Task: estimate the DD-PBE0 result for N on O's site in amorphous In-Zn oxide (In:Zn = 2:1) (at an O site originally bonded to In at 2.05 Å, In at 2.10 Å, In at 2.20 Å, In at 2.34 Å) (remark: a learned potential made the glass; not checked against measurements, and a related check on crystals missed; one site in one model).
Answer: O vacancy filling energy relative to ½N2 (q = 0 empty, q = -1 filled, E_F at the CBM, negative if exothermic) 1.99 eV and O vacancy filling energy relative to ½N2 (q = +2 empty, q = -1 filled, E_F at the CBM, negative if exothermic) 3.12 eV

Task: estimate the DD-PBE0 result for F_O in a-InGaZnO4 (cooling rate 3 K/ps) (at an O site originally bonded to Ga at 1.84 Å, Ga at 1.86 Å, In at 2.20 Å) (remark: a learned potential made the glass; not checked against measurements; one site in one model).
Answer: O vacancy filling energy relative to ½F2 (q = 0 empty, q = +1 filled, E_F at the CBM, negative if exothermic) -3.76 eV and O vacancy filling energy relative to ½F2 (q = +2 empty, q = +1 filled, E_F at the CBM, negative if exothermic) -6.43 eV

Q: What does HISS give for N on O's site in amorphous In-Ga-Zn oxide (In:Ga:Zn = 1:3:2) (at an O site originally bonded to Ga at 1.84 Å, Zn at 1.88 Å, In at 2.22 Å) (remark: a learned potential made the glass; not checked against measurements, and a related check on crystals missed; one site in one model)?
A: The O vacancy filling energy relative to ½N2 (q = 0 empty, q = -1 filled, E_F at the CBM, negative if exothermic) is -1.23 eV and the O vacancy filling energy relative to ½N2 (q = +2 empty, q = -1 filled, E_F at the CBM, negative if exothermic) is -2.68 eV.

Task: estimate the r2SCAN result for the N-for-O substitution in amorphous Ga-Zn oxide with 1 Ga to every 5 Zn (at an O site originally bonded to Ga at 1.81 Å, Zn at 1.86 Å, Zn at 1.92 Å) (remark: a learned potential made the glass; not checked against measurements, and a related check on crystals missed; one site in one model).
Answer: O vacancy filling energy relative to ½N2 (q = 0 empty, q = -1 filled, E_F at the CBM, negative if exothermic) 0.66 eV and O vacancy filling energy relative to ½N2 (q = +2 empty, q = -1 filled, E_F at the CBM, negative if exothermic) 1.09 eV

Task: estimate the r2SCAN result for a single F-for-O substitution in amorphous-phase In2O3 (at an O site originally bonded to In at 2.05 Å, In at 2.11 Å, In at 2.20 Å, In at 2.23 Å) (remark: a learned potential made the glass; not checked against measurements; one site in one model).
Answer: O vacancy filling energy relative to ½F2 (q = 0 empty, q = +1 filled, E_F at the CBM, negative if exothermic) -5.16 eV and O vacancy filling energy relative to ½F2 (q = +2 empty, q = +1 filled, E_F at the CBM, negative if exothermic) -4.64 eV

Q: What does HISS give for nitrogen incorporated in place of oxygen in an amorphous oxide of In, Ga and Zn in the atomic ratio 3:1:1 (at an O site originally bonded to In at 2.10 Å, In at 2.18 Å, In at 2.23 Å, In at 2.40 Å) (remark: a learned potential made the glass; not checked against measurements, and a related check on crystals missed; one site in one model)?
A: The O vacancy filling energy relative to ½N2 (q = 0 empty, q = -1 filled, E_F at the CBM, negative if exothermic) is -0.58 eV and the O vacancy filling energy relative to ½N2 (q = +2 empty, q = -1 filled, E_F at the CBM, negative if exothermic) is -0.77 eV.

Q: What does HISS give for the N-for-O substitution in amorphous In-Zn oxide with 1 In to every 1 Zn (at an O site originally bonded to Zn at 1.86 Å, Zn at 1.88 Å, In at 2.07 Å) (remark: a learned potential made the glass; not checked against measurements, and a related check on crystals missed; one site in one model)?
A: The O vacancy filling energy relative to ½N2 (q = 0 empty, q = -1 filled, E_F at the CBM, negative if exothermic) is 0.50 eV and the O vacancy filling energy relative to ½N2 (q = +2 empty, q = -1 filled, E_F at the CBM, negative if exothermic) is -1.21 eV.

Task: estimate the HSE06 result for the N-for-O substitution in amorphous Ga-Zn oxide with 2 Ga to every 1 Zn (at an O site originally bonded to Ga at 1.84 Å, Ga at 1.88 Å, Zn at 1.96 Å) (remark: a learned potential made the glass; not checked against measurements, and a related check on crystals missed; one site in one model).
Answer: O vacancy filling energy relative to ½N2 (q = 0 empty, q = -1 filled, E_F at the CBM, negative if exothermic) -0.72 eV and O vacancy filling energy relative to ½N2 (q = +2 empty, q = -1 filled, E_F at the CBM, negative if exothermic) -1.89 eV

Q: What does HSE06 (relaxed in HSE06) give for the F-for-O substitution in amorphous Ga-Zn oxide with 1 Ga to every 1 Zn (at an O site originally bonded to Ga at 1.83 Å, Ga at 1.88 Å, Zn at 1.99 Å) (remark: a learned potential made the glass; not checked against measurements; one site in one model)?
A: The O vacancy filling energy relative to ½F2 (q = 0 empty, q = +1 filled, E_F at the CBM, negative if exothermic) is -3.87 eV and the O vacancy filling energy relative to ½F2 (q = +2 empty, q = +1 filled, E_F at the CBM, negative if exothermic) is -5.30 eV.

Task: estimate the HISS result for the F-for-O substitution in amorphous Ga-Zn oxide with 5 Ga to every 1 Zn (at an O site originally bonded to Ga at 1.87 Å, Ga at 1.93 Å, Ga at 1.95 Å) (remark: a learned potential made the glass; not checked against measurements; one site in one model; includes a lasting rearrangement of the glass).
Answer: O vacancy filling energy relative to ½F2 (q = 0 empty, q = +1 filled, E_F at the CBM, negative if exothermic) -4.11 eV and O vacancy filling energy relative to ½F2 (q = +2 empty, q = +1 filled, E_F at the CBM, negative if exothermic) -5.59 eV

Q: What does HISS give for nitrogen incorporated in place of oxygen in an amorphous oxide of In, Ga and Zn in the atomic ratio 5:1:6 (mean over sites) (remark: a learned potential made the glass; not checked against measurements, and a related check on crystals missed)?
A: The O vacancy filling energy relative to ½N2 (q = 0 empty, q = -1 filled, E_F at the CBM, negative if exothermic) is 0.67 eV and the O vacancy filling energy relative to ½N2 (q = +2 empty, q = -1 filled, E_F at the CBM, negative if exothermic) is 0.19 eV.

Q: What does HSE06 give for chlorine incorporated in place of oxygen in an amorphous oxide of In, Ga and Zn in the atomic ratio 2:1:2 (at an O site originally bonded to Zn at 2.01 Å, In at 2.08 Å, In at 2.19 Å, In at 2.24 Å) (remark: a learned potential made the glass; not checked against measurements; one site in one model)?
A: The O vacancy filling energy relative to ½Cl2 (q = 0 empty, q = +1 filled, E_F at the CBM, negative if exothermic) is -1.31 eV and the O vacancy filling energy relative to ½Cl2 (q = +2 empty, q = +1 filled, E_F at the CBM, negative if exothermic) is -2.62 eV.

Q: What does DD-PBE0 give for chlorine incorporated in place of oxygen in an amorphous oxide of In, Ga and Zn in the atomic ratio 3:2:1 (at an O site originally bonded to Ga at 1.88 Å, Zn at 1.98 Å, In at 2.36 Å, In at 2.58 Å) (remark: a learned potential made the glass; not checked against measurements; one site in one model)?
A: The O vacancy filling energy relative to ½Cl2 (q = 0 empty, q = +1 filled, E_F at the CBM, negative if exothermic) is -2.52 eV and the O vacancy filling energy relative to ½Cl2 (q = +2 empty, q = +1 filled, E_F at the CBM, negative if exothermic) is -3.22 eV.

Q: What does HSE06 give for fluorine incorporated in place of oxygen in an amorphous oxide of In, Ga and Zn in the atomic ratio 4:2:3 (at an O site originally bonded to Ga at 1.89 Å, Ga at 1.92 Å, In at 2.29 Å, In at 2.30 Å) (remark: a learned potential made the glass; not checked against measurements; one site in one model)?
A: The O vacancy filling energy relative to ½F2 (q = 0 empty, q = +1 filled, E_F at the CBM, negative if exothermic) is -4.82 eV and the O vacancy filling energy relative to ½F2 (q = +2 empty, q = +1 filled, E_F at the CBM, negative if exothermic) is -3.89 eV.

Task: estimate the r2SCAN result for fluorine incorporated in place of oxygen in an amorphous oxide of In, Ga and Zn in the atomic ratio 4:1:1 (mean over sites) (remark: a learned potential made the glass; not checked against measurements; the sites that gave a value needn't be typical).
Answer: O vacancy filling energy relative to ½F2 (q = 0 empty, q = +1 filled, E_F at the CBM, negative if exothermic) -5.11 eV and O vacancy filling energy relative to ½F2 (q = +2 empty, q = +1 filled, E_F at the CBM, negative if exothermic) -4.05 eV

Q: What does HSE06 (relaxed in HSE06) give for a single F-for-O substitution in amorphous-phase Ga2O3 (at an O site originally bonded to Ga at 1.82 Å, Ga at 1.91 Å, Ga at 1.95 Å) (remark: a learned potential made the glass; not checked against measurements; one site in one model)?
A: The O vacancy filling energy relative to ½F2 (q = 0 empty, q = +1 filled, E_F at the CBM, negative if exothermic) is -4.00 eV and the O vacancy filling energy relative to ½F2 (q = +2 empty, q = +1 filled, E_F at the CBM, negative if exothermic) is -5.02 eV.

Q: What does HSE06 give for the F-for-O substitution in amorphous In-Ga oxide with 1 In to every 1 Ga (at an O site originally bonded to Ga at 2.02 Å, In at 2.09 Å, In at 2.17 Å, In at 2.33 Å) (remark: a learned potential made the glass; not checked against measurements; one site in one model)?
A: The O vacancy filling energy relative to ½F2 (q = 0 empty, q = +1 filled, E_F at the CBM, negative if exothermic) is -3.60 eV and the O vacancy filling energy relative to ½F2 (q = +2 empty, q = +1 filled, E_F at the CBM, negative if exothermic) is -5.07 eV.

Task: estimate the HISS result for the Cl-for-O substitution in amorphous In-Ga oxide with 1 In to every 5 Ga (at an O site originally bonded to Ga at 1.89 Å, Ga at 1.93 Å, Ga at 2.06 Å, Ga at 2.28 Å) (remark: a learned potential made the glass; not checked against measurements; one site in one model; includes a lasting rearrangement of the glass; a lower form of another sort isn't counted).
Answer: O vacancy filling energy relative to ½Cl2 (q = 0 empty, q = +1 filled, E_F at the CBM, negative if exothermic) -1.90 eV and O vacancy filling energy relative to ½Cl2 (q = +2 empty, q = +1 filled, E_F at the CBM, negative if exothermic) -2.11 eV

Q: What does HISS give for the N-for-O substitution in amorphous In-Zn oxide with 1 In to every 5 Zn (mean over sites) (remark: a learned potential made the glass; not checked against measurements, and a related check on crystals missed; the sites that gave a value needn't be typical)?
A: The O vacancy filling energy relative to ½N2 (q = 0 empty, q = -1 filled, E_F at the CBM, negative if exothermic) is 0.04 eV and the O vacancy filling energy relative to ½N2 (q = +2 empty, q = -1 filled, E_F at the CBM, negative if exothermic) is -0.18 eV.

Q: What does HSE06 give for nitrogen incorporated in place of oxygen in an amorphous oxide of In, Ga and Zn in the atomic ratio 1:1:2 (at an O site originally bonded to Ga at 1.79 Å, Ga at 1.85 Å, Zn at 1.94 Å) (remark: a learned potential made the glass; not checked against measurements, and a related check on crystals missed; one site in one model)?
A: The O vacancy filling energy relative to ½N2 (q = 0 empty, q = -1 filled, E_F at the CBM, negative if exothermic) is 0.29 eV and the O vacancy filling energy relative to ½N2 (q = +2 empty, q = -1 filled, E_F at the CBM, negative if exothermic) is 0.17 eV.

Q: What does r2SCAN give for fluorine incorporated in place of oxygen in an amorphous oxide of In, Ga and Zn in the atomic ratio 2:1:3 (at an O site originally bonded to Ga at 1.78 Å, Zn at 1.88 Å, Zn at 1.97 Å) (remark: a learned potential made the glass; not checked against measurements; one site in one model)?
A: The O vacancy filling energy relative to ½F2 (q = 0 empty, q = +1 filled, E_F at the CBM, negative if exothermic) is -4.52 eV and the O vacancy filling energy relative to ½F2 (q = +2 empty, q = +1 filled, E_F at the CBM, negative if exothermic) is -4.25 eV.

Q: What does HSE06 (relaxed in HSE06) give for the F-for-O substitution in amorphous In-Zn oxide with 1 In to every 2 Zn (at an O site originally bonded to Zn at 1.88 Å, Zn at 1.92 Å, Zn at 1.94 Å, Zn at 2.12 Å) (remark: a learned potential made the glass; not checked against measurements; one site in one model)?
A: The O vacancy filling energy relative to ½F2 (q = 0 empty, q = +1 filled, E_F at the CBM, negative if exothermic) is -4.62 eV and the O vacancy filling energy relative to ½F2 (q = +2 empty, q = +1 filled, E_F at the CBM, negative if exothermic) is -3.87 eV.

Task: estimate the HSE06 (relaxed in HSE06) result for chlorine incorporated in place of oxygen in an amorphous oxide of In, Ga and Zn in the atomic ratio 2:1:1 (at an O site originally bonded to Ga at 1.83 Å, Ga at 1.84 Å, Zn at 2.03 Å) (remark: a learned potential made the glass; not checked against measurements; one site in one model).
Answer: O vacancy filling energy relative to ½Cl2 (q = 0 empty, q = +1 filled, E_F at the CBM, negative if exothermic) -1.46 eV and O vacancy filling energy relative to ½Cl2 (q = +2 empty, q = +1 filled, E_F at the CBM, negative if exothermic) -0.72 eV